HfZrO4 (P21), Re on Hf's site, an ordered alloy, with the pure elements as reservoirs
functional: HSE06 hybrid DFT
remark: a hybrid suits this metal reservoir poorly; not checked against measurements
energy of defect formation with the Fermi level at the gap centre: 7.62 eV
lowest-formation-energy charge state at midgap: 1 e
defect formation energy at the valence band maximum (q = +3): 1.22 eV
defect formation energy at the valence band maximum (q = +2): 2.83 eV
defect formation energy at the valence band maximum (q = +1): 4.75 eV
defect formation energy at the valence band maximum (q = 0): 7.74 eV

ferroelectric LN (No. 161), K interstitial, atoms exchanged with reservoirs of the pure elements
functional: r2SCAN with HSE06 band edges
remark: a lower state may be missing; the guest may have taken a host atom's site; not checked against measurements
energy of defect formation with the Fermi level at the gap centre: -0.42 eV
lowest-formation-energy charge state at midgap: 1 e